Calculated properties

At the PBEsol level, the (110) surface of VMoFe₂ (P4/mmm) (3.9 Å thick film) (remark: doubtful) shows a density of states within about 0.2 eV of the Fermi level of 1.134 states/eV per atom, a spin polarisation near the Fermi level of -22.08 % and a largest spin moment on one atom of 1.174 μB.

At the HSEsol level, a (110) film of MoIr (about 10 Å thick ({100} on the underlying cubic axes), with Cu for the outermost Ir) shows a theoretical band gap of 0.0 eV.

At the PET-OMat-S (machine-learned potential) level, Ir₈Ag₅Rh (Amm2) shows a transverse speed of sound in a polycrystal of 2.205 km/s and an elastic Debye temperature of 293.6 K.

At the PET-OMat-S (machine-learned potential) level, FeCoPt₆Cu₈ (P1̄) shows a transverse speed of sound in a polycrystal of 2.240 km/s and an elastic Debye temperature of 314.6 K.